Computed values

compound & space group & case & method & remark & result \\
\hline
SrMg2As2 & P-3m1 & - & r2SCAN+rVV10 & - & per-axis rms displacement of Sr atoms from equilibrium at 298 K 0.092 Å; per-axis rms displacement of Mg atoms from equilibrium at 298 K 0.096 Å; per-axis rms displacement of As atoms from equilibrium at 298 K 0.084 Å \\
Ca$_2$CdSb$_2$ & Pnma, orthorhombic & - & r2SCAN+rVV10 & - & average on-site harmonic force constant for calcium 60 N/m; average on-site harmonic force constant for cadmium 74 N/m; average on-site harmonic force constant for antimony 92 N/m \\
BaSrMgSbP & Cmc2$_1$, orthorhombic & - & r2SCAN+rVV10 and r2SCAN & - & position of the strongest Raman peak 274 cm-1; percent of the area under the Raman spectrum due to the strongest band 23; scattering efficiency per unit path length and solid angle of the strongest Raman peak 880 ×10⁻⁹ per cm per sr; total Raman scattering efficiency 3900 ×10⁻⁹ per cm per sr; average electronic dielectric constant 8.01 \\
SrS3 & P-421m & - & r2SCAN meta-GGA & signs depend on the cell's orientation & electronic contribution to the electro-optic coefficient r41 0.32 pm/V; electronic contribution to the electro-optic coefficient r63 0.28 pm/V \\
IrSbTe & P2$_1$3, cubic & electron transport & r2SCAN + SOC & The undoped crystal's own electrons and holes change the coefficient by 10 μV/K or more up to 10¹⁹ per cm³ at 900 K, and the second set's often at heavier doping and lower temperature too. Those values hang on the gap, and on giving electrons and holes the same relaxation time. r2SCAN usually makes a gap too narrow. HSE06 gives these bands a gap of 1.22 eV & thermoelectric power at 900 K and a carrier density of 1e+18 cm⁻³ -150 uV/K; thermoelectric power at 900 K and a carrier density of 1e+19 cm⁻³ -447 uV/K; thermoelectric power at 900 K and a carrier density of 1e+20 cm⁻³ -275 uV/K; thermoelectric power at 900 K and a carrier density of 1e+21 cm⁻³ -151 uV/K \\
pyrochlore Tb$_2$Ti$_2$O$_7$ & - & hole carriers & HSE06 hybrid DFT & - & thermoelectric power at 900 K and a carrier density of 1e+18 cm⁻³ 810 uV/K; thermoelectric power at 900 K and a carrier density of 1e+19 cm⁻³ 611 uV/K; thermoelectric power at 900 K and a carrier density of 1e+20 cm⁻³ 413 uV/K; thermoelectric power at 900 K and a carrier density of 1e+21 cm⁻³ 214 uV/K \\
MnPt$_7$ & Fm$\bar{3}$m, cubic & - & r2SCAN meta-GGA & - & per-axis rms displacement of Mn atoms from equilibrium at 0 K 0.043 Å; per-axis rms displacement of Pt atoms from equilibrium at 0 K 0.029 Å \\
Bi$_4$O$_3$(BO$_3$)$_2$ & P2$_1$/c, monoclinic & - & HSE06 hybrid DFT & - & high-frequency relative permittivity 4.77; refractive index 2.18; optical anisotropy Δn 0.039; normal-incidence reflectance below the band gap 0.138; α$_{el}$ 27.2 Å³ per formula unit \\
SrSnSiO$_5$ & C2/c, monoclinic & at 600 K & r2SCAN meta-GGA & - & median mean free path Λ of thermal energy carriers 2.3 nm; median phonon group velocity (heat-carrying modes) 2.6 km s⁻¹; median relaxation time of heat-carrying phonons 0.91 ps \\
Cs$_2$TiOF$_4$ & Cmcm, orthorhombic & - & r2SCAN meta-GGA & - & c$_V$(298 K) 0.424 kJ/(kg K) \\
LiBeBO3 & P-1 & holes & r2SCAN + SOC & The holes are so heavy that they may hop rather than move in bands, which the calculation assumes & thermoelectric power at 600 K and a carrier density of 1e+18 cm⁻³ 841 uV/K; thermoelectric power at 600 K and a carrier density of 1e+19 cm⁻³ 643 uV/K; thermoelectric power at 600 K and a carrier density of 1e+20 cm⁻³ 445 uV/K; thermoelectric power at 600 K and a carrier density of 1e+21 cm⁻³ 246 uV/K \\
InVF3 & Pm-3m & - & r2SCAN+U & - & per-axis rms displacement of In atoms from equilibrium at 298 K 0.208 Å; per-axis rms displacement of V atoms from equilibrium at 298 K 0.080 Å; per-axis rms displacement of F atoms from equilibrium at 298 K 0.163 Å \\
β-BaMo$_2$TeO$_9$ & - & - & r2SCAN meta-GGA & - & u$_{rms}$(Te) along a at 298 K 0.084 Å; root-mean-square displacement of tellurium atoms along b at 298 K 0.088 Å; root mean square atomic displacement (Te, ∥ c, 298 K) 0.090 Å; u$_{rms}$(O) along a at 298 K 0.118 Å; root-mean-square displacement of oxygen atoms along b at 298 K 0.110 Å; root mean square atomic displacement (O, ∥ c, 298 K) 0.106 Å \\
Pb(OH)Br & Pnma & electrons & r2SCAN + SOC & - & thermoelectric power at 600 K and a carrier density of 1e+18 cm⁻³ -682 uV/K; thermoelectric power at 600 K and a carrier density of 1e+19 cm⁻³ -484 uV/K; thermoelectric power at 600 K and a carrier density of 1e+20 cm⁻³ -289 uV/K; thermoelectric power at 600 K and a carrier density of 1e+21 cm⁻³ -116 uV/K \\
AlCrV$_2$O$_6$ & R3, rhombohedral & - & r2SCAN+U & - & ΔE$_f$ -2.67 eV per atom \\
Al$_2$SnTe & I$\bar{4}$2d, tetragonal & - & r2SCAN and r2SCAN+rVV10 & - & ordinary index of refraction n$_o$ (E ⊥ c) 3.361; refractive index n$_c$ (E ∥ c) 3.405 \\